DFT results

With r²SCAN+rVV10, we obtain for C10H9NO6Zn (space group P-1, No. 2) a volume of 9.4 Å³/atom.

With DFT-r2SCAN, we obtain for Sc5Zn2Ga5 (space group Immm) a volume of 18.3 Å³/atom.